Task: estimate the r2SCAN result for perovskite lanthanum vanadite [Pnma, orthorhombic].
Answer: density 6.56 g/cm³, energy above competing phases -53 meV/atom and cohesive energy 6.71 eV/atom

Q: What does r²SCAN+U give for Na₆FeO₄ [Cmc2₁, orthorhombic]?
A: The density is 2.94 g/cm³ and the energy above competing phases is 58 meV/atom.